Calculated properties

RPBE on r²SCAN geometries predicts that vacancy-mediated migration of rhodium in TiSi2 [No. 63] (on Ti's site, paired with a vacancy of Ti, axes a < c < b) (remark: not checked against measurements; activation energies built on it missed their lab check) has a migration barrier (along [100]) of 3.85 eV, a upper bound on the migration barrier (within the (010) plane) of 4.28 eV, a upper bound on the migration barrier (in all three dimensions) of 5.79 eV and a top of the highest hop in which the guest moves (above the lowest guest-vacancy pair) of 3.85 eV.

PBEsol on r²SCAN geometries predicts that vacancy-mediated migration of lanthanum in NbN [No. 187] (on Nb's site, paired with a vacancy of Nb) (remark: not checked against measurements; activation energies built on it missed their lab check) has a migration barrier (within the (001) plane) of 3.62 eV, a upper bound on the migration barrier (in all three dimensions) of 3.80 eV and a top of the highest hop in which the guest moves (above the lowest guest-vacancy pair) of 1.37 eV.

DFT (r2SCAN) predicts that vacancy-mediated migration of osmium in TaSi2 [No. 180] (on Ta's site, paired with a vacancy of Ta) (remark: not checked against measurements; an upper bound; activation energies built on it missed their lab check) has a migration barrier (in all three dimensions) of 6.06 eV and a top of the highest hop in which the guest moves (above the lowest guest-vacancy pair) of 4.85 eV.

PBEsol on r²SCAN geometries gives Pt migration by the vacancy mechanism in V2N [P-31m] (on V's site, paired with a vacancy of V) (remark: not checked against measurements; activation energies built on it missed their lab check) a migration barrier (within the (001) plane) of 2.80 eV, a upper bound on the migration barrier (in all three dimensions) of 2.92 eV and a top of the highest hop in which the guest moves (above the lowest guest-vacancy pair) of 1.43 eV.